Calculated properties

amorphous HfO2 between TiN(001) electrodes with 5.2 more O per nm², Hf atom (bonded to 7 O at 2.09 to 2.23 Å and 1 N at 2.66 Å; 2.6 Å into the amorphous HfO2 from the electrode's outer plane) in a stack / r2SCAN ΔSCF (remark: atoms' shifts narrowly missed their lab check; one small model of the interface; the stack has a lower, rebuilt form; the oxide's binding energies are probably too high) / difference of the Hf 4f binding energy from that of gaseous HfF4 (the solid's counted from the Fermi level, and the gas's from the vacuum level): -8.87 eV